DFT results

Crystal & Symmetry & System & Theory & Remark & Result \\
\hline
antipolar orthorhombic (Pbca) HfO2 with Sr on 6.25% of the cation sites and compensating vacancies on 3.12% of the O sites, with the dopants filling adjacent cation planes in turn, normal to the polar phase's b axis & - & stress-free, Hf30Sr2O62 cell & DFT-r2SCAN & not checked against measurements & theoretical band gap (counting any defect levels) 4.49 eV \\
amorphous SiBCN with 8% H (modelled as Si28B24N54C8H10) & - & reaction Si-N + H2 → Si-H + H-N of one molecule with one Si-N bond, at one 1.75 Å bond picked as typical, with the attacked Si bonded to 4 N, and the leaving N to 1 B and 2 Si at angles of 109° and 129° to the bond & PBE0-D3(BJ) on r2SCAN+rVV10 geometries & the same calculation in r2SCAN+rVV10 missed its lab check on reaction energies; the glass is a bond-switching model; other bonds change too; this glass's gap and easiest reactions may be those of defects; the attacked bond doesn't fully break & overall reaction energy from the free gas molecule and guest-free glass to the product (negative if downhill) 1.67 eV \\
the aqueous conversion of [CrF2(H2O)3] (square pyramidal, quintet) to [CrF2(H2O)2] (square planar, quintet) & - & balanced by liquid water & PBE0-D3(BJ)/SMD//B3LYP-D4 with no outer waters & not checked against measurements & Gibbs energy change under standard-state conditions at 25 °C -5.4 kJ mol⁻¹ \\
RhCl3 + N2H4 → Rh(NH2NH)Cl2 + HCl (gas-phase protonolysis) & - & - & transition-state theory with Eckart tunneling on ωB97M-V//ωB97X-D3(BJ) & this method missed its lab check on rates; in ωB97M-V at 300 °C it's limited by collisions, so only an upper bound; a ground state's spin is unsure; overstated, as the saddle lies below the reactants & decadic logarithm of the reaction rate constant in cm³ per molecule per second at 100 °C in the high-pressure limit -9.4; decadic logarithm of the reaction rate constant in cm³ per molecule per second at 200 °C in the high-pressure limit -9.3; decadic logarithm of the reaction rate constant in cm³ per molecule per second at 300 °C in the high-pressure limit -9.3; decadic logarithm of the reaction rate constant in cm³ per molecule per second at 400 °C in the high-pressure limit -9.2 \\
AlPd & P2$_1$3 & off-center substitutional O at the Pd site & RPBE + defect scattering theory & not checked against measurements & residual resistivity per atomic percent in the dilute limit 50.1 μΩ cm per at.% \\
low-density a-InGaZnO$_4$ (ρ = 5.24 g/cm³) & - & O atom (bonded to 2 In, 1 Ga and 1 Zn; 2.82 Å from the defect) at interstitial H (charge -1; as a hydroxyl; nearest metals In at 2.6 Å, In at 2.6 Å, Ga at 2.7 Å, Ga at 2.8 Å and In at 2.8 Å) & DFT-r2SCAN & such values missed their lab check; a learned potential made the glass; metals trap two of the electrons, and in HSE06 such forms are almost never as stable as charge +1 & C_Q(¹⁷O) -1.91 MHz; η (EFG) 0.16 \\
cuprite Cu$_2$O & - & $\mathrm{Zn_{Cu}}$ center, most stable geometry for each charge state & DD-r2SCAN & not checked against measurements & lowest of the three principal elastic dipole components, charge -1, Fermi level pinned to the VBM (positive = lattice dilation) 1.1 eV; middle of the three eigenvalues of the elastic dipole P, charge state q = -1, Fermi level pinned at the VBM, P > 0 for expansion 1.7 eV; P$_{max}$(q = -1, E$_F$ = E$_{VBM}$), largest eigenvalue of the elastic dipole tensor (positive = expansion) 3.5 eV \\
SiO$_2$ layer on Si(001) (model no. 3) & - & Si dangling bond (backed by three Si, a model of the Pb1 centre) near the interface, located in Si, interface 1 at a distance of 1.1 Å & DFT-r2SCAN & one site in one model; the same calculation in HSE06 failed its lab check & spacing of the (q/q−1) and (q+1/q) charge transition levels, U_eff = ε(q/q−1) − ε(q+1/q), at q = 0 0.97 eV \\
clean α-Al$_2$O$_3$(0001) slab & - & Si atom (in Cl3Si; bonded to 3 Cl, and to O of the surface) of reacted SiCl4 (split into Cl3Si (on Al and O) and Cl (on Al)), adsorption density 0.73 nm⁻² & r2SCAN+rVV10 & other products may be lower & min. Si-Cl bond distance 1.99 Å; largest bonded Si–Cl distance 2.14 Å; d(Si–O_surf) 1.63 Å; perpendicular height above the outermost heavy atom of the adsorbate-free substrate 1.8 Å \\
unsupported 6-cation-layer (010) slab cleaved from ferroelectric o-Hf$_{0.5}$Zr$_{0.5}$O$_2$ (Pca21) & - & [001] polar axis, Hf and Zr on alternating atomic planes, HF adsorbed on both surfaces at 1 per 27 Å² each & r2SCAN+rVV10 & not checked against measurements & eff. coordination no., cation layer 1 from the surface, avg. of both faces 5.8; eff. coordination no., cation layer 2 from the surface, avg. of both faces 6.8; eff. coordination no., cation layer 3 from the surface, avg. of both faces 6.8 \\
amorphous InGaO_x (In/Ga = 2/1) & - & O atom (bonded to 2 In and 1 Ga; 3.31 Å from the defect) at interstitial H (charge -1; as a hydroxyl; nearest metals Ga at 2.4 Å, In at 2.4 Å, Ga at 2.4 Å, In at 2.7 Å and Ga at 2.7 Å) & HSE06 on r2SCAN geometries & such values missed their lab check; a learned potential made the glass; the structure isn't a minimum in HSE06; metals trap two of the electrons, and in HSE06 such forms are almost never as stable as charge +1 & C_Q(¹⁷O) 3.56 MHz \\
bare TiN(100) & - & reaction RuCp2 → C10H9Ru* + H* (by C-H scission, with the H going to the surface's N; RuCp2 = bis(cyclopentadienyl)ruthenium) at a full inhibitor layer of aniline (bound by aniline → C6H6N* + ½ H2; 4.5 per nm²), less one molecule per cell,, 1.78 nm² cell, gas at 10 Pa & transition-state theory on rev-vdW-DF2//r2SCAN+rVV10 & not checked against measurements; with estimated vibrations & log10 k$_{fwd}$ (k$_{fwd}$ in s⁻¹, adsorbed reactant) at 250 °C -10.0 \\
GaF3(01-12) at its sixfold site & - & reaction Ga* + F* + Sn(acac)2(g) → Ga(acac)* + SnF(acac)(g) at a top Ga atom (originally bonded to 6 F), 2.01 nm² cell & r2SCAN+rVV10 & not checked against measurements & ΔE of ligand uptake -1.46 eV \\
amorphous GaZnO_x (Ga/Zn = 1/1) & - & O atom (bonded to 2 Ga and 2 Zn; to 2 Ga and 1 Zn without the defect; 3.89 Å from the defect) at interstitial H (charge -1; as H on metal; nearest metals Ga at 1.6 Å, Ga at 2.2 Å, Ga at 3.0 Å, Zn at 3.1 Å and Zn at 3.3 Å) & HSE06 on r2SCAN geometries & such values missed their lab check; a learned potential made the glass; usually not the lowest form at this charge; the sign means little, as η is near 1 & C_Q(¹⁷O) -1.60 MHz \\
a-TiO$_2$ (4.1 OH/nm²) & - & inhibitor layer of butanethiol (bound by BuSH + OH* → C4H9S* + H2O), 1.46 nm² surface unit cell & ωB97M-V//r2SCAN+rVV10 & r2SCAN+rVV10 missed its lab check on layers' densities and losses; one patch of a glass that a learned potential made; the full layer is unfavourable at 200 °C and 100 Pa & saturation packing density, limited by available sites or by a loss of over 0.6 eV in energy gain relative to the first molecule 2.7 molecules per nm² \\
p(2×1)-O/Mo(110) (0.5 ML, threefold hollow) & - & C atom (in CH3O3S; bonded to 3 H and S) of reacted MeSO3H (split into CH3O3S (on Mo) and H (on O)), adsorption density 0.89 nm⁻² & r2SCAN ΔSCF on r2SCAN+rVV10 geometries & not checked against measurements; other products may be lower; the hole is probably overscreened in this small cell & core-level C 1s binding-energy shift (relative to C bonded to 3 H and S in gaseous MeSO3H, after adding the adsorbate-free surface's work function) -0.83 eV; final-state (screening) part of the C 1s shift (relative to C bonded to 3 H and S in gaseous MeSO3H, after adding the adsorbate-free surface's work function) -1.78 eV \\